DFT results

formula & space group & system & method & result \\
\hline
BiSbNb2Cl16 & C2, no. 5 & ε_[010] = +2%, uniaxial & PBE+D3(BJ) & strain energy Es 0.246 meV atom⁻¹; applied uniaxial stress (σ > 0 for tension) 0.200 GPa \\
PX-phase lead titanate & - & ε_biax = -1.5% in the (110) plane & MACE-MPA-0 (machine-learned potential) & strain energy Es 3.104 meV atom⁻¹; average of the two in-plane principal stresses (tension taken as positive) -2.160 GPa \\
ScIn2GaO6 & R3, no. 146 & ε_biax = +1.2% in the (0001) plane & PBE & strain energy Es 3.183 meV atom⁻¹; average of the two in-plane principal stresses (tension taken as positive) 3.827 GPa \\
Na2Si2O5 & Ccc2 & +1% biaxial strain in the (001) plane & PBE & strain energy Es 1.039 meV atom⁻¹; average of the two in-plane principal stresses (tension taken as positive) 1.369 GPa \\